First-principles data

Compound	Space group	Case	Method	Remark	Lowest Γ-point phonon frequency excluding acoustic modes (imaginary reported as negative) [1/cm]
Ca₂SbTaO₆	R3̄, rhombohedral	under an applied pressure of 6 GPa	PET-OMAD-S (machine-learned potential)	-	-52.06
TiNbSb	I4mm	-	vdW-DF-cx	-	173.7
ordered Sr₀.₅Ca₀.₅O₂	C2/m, monoclinic	-	MACE-MPA-0 (machine-learned potential)	doubtful: it relaxed to a cell whose proportions differ from the given one's by over 8%	105.2
Bi₂MgO₆	P3̄1m, trigonal	-	MACE-MPA-0 (machine-learned potential)	-	40.42
KVSe2	P63/mmc	-	LDA	-	45.42
MgSc2SnO6	P-6m2	-	rigid-ion Morse (force field)	-	69.73
Ag₄Sr₂Ba	Immm, orthorhombic	-	PBEsol	-	43.72
Ga₂AsTe	P6₃/mmc, hexagonal	-	HSE06	-	27.49
VHfMo₂N₄	R3m, rhombohedral	-	SevenNet-l3i5 (machine-learned potential)	-	-128.3
LiCoBa₂N	P4/mmm, tetragonal	-	PBEsol	-	20.69
PdCoS₃	R3c, rhombohedral	-	PET-OMAD-S (machine-learned potential)	-	148.0
Y₅BSe₄	I4/m, tetragonal	-	PBEsol	-	89.97